First-principles data

IrPt2 (space group Immm), +1% (001) biaxial strain | PBE | mean Fermi velocity 3.519 10⁵ m/s | energy relative to the unstrained cell 3.800 meV/atom | mean in-plane stress, positive in tension 4.287 GPa
TiTaMo2 (space group P4/mmm) | PET-OMAD-S (machine-learned potential) | elastic constant C44 21.24 GPa | Poisson's ratio (Hill average) 0.417 | longitudinal speed of sound in a polycrystal 4.532 km/s | transverse speed of sound in a polycrystal 1.713 km/s | elastic Debye temperature 230.4 K
Fe2SiO4 (space group Fmm2), shear strain of +6.75% between the [010] and [100] directions | PBE (remark: doubtful: so small a gap may close between the k-points) | calculated band gap 0.03 eV
Lu4Ti3O12 (space group R-3), -1% biaxial strain in the (0001) plane | PBE0 | calculated smallest direct gap 5.188 eV
HfZr5N6 (space group C2/m) | MACE-MPA-0 (machine-learned potential) | formation energy -1.76 eV/atom
CdI2-type HfSe2 | HSE06 | calculated band gap 0.92 eV; vs lab value: band gap = 1.13 eV
AlB3N3P (space group Pmm2) | r²SCAN+D3(BJ) | volume 11.4 Å³/atom
Ti3VO8 (space group Cm), -1% (001) biaxial strain | PBEsol | volume 11.6 Å³/atom